DFT results

We ran MACE-MPA-0 (machine-learned potential) on Al₄CuMg (C2/m) and found that its lowest zone-center optical phonon frequency (negative if imaginary) is 48.53 1/cm.

When CuPt-ordered AlInP₂ (R3m) is calculated with r²SCAN, the lowest zone-center optical phonon frequency (negative if imaginary) is 82.70 1/cm, the lattice thermal conductivity at 300 K, averaged over x, y and z is 42.29 W/(m·K), the κ_lat ⊥ c at 300 K is 47.99 W/(m·K), the c-axis lattice thermal conductivity at 300 K is 30.89 W/(m·K) and the orientation-averaged phonon thermal conductivity at 300 K for isotopically pure material is 42.49 W/(m·K).